Calculated properties

[PBEsol on HSE06 geometries] carbon (space group Fd3̄m), Be–Be defect pair (Be_C–Be_C), charge +1, spin 1/2, about Cs symmetry, nucleus: C with 3 C at 1.50 to 1.53 Å and 1 Be at 1.86 Å, 2.71 Å from the atom with the most spin, mean of 2 alike: isotropic HFCC for ¹³C = 18.3 MHz, anisotropic ¹³C HFC A_aniso (A∥ = A_iso + 2A_aniso) = 8.43 MHz, net spin within the atom's Voronoi cell = 0.070 electrons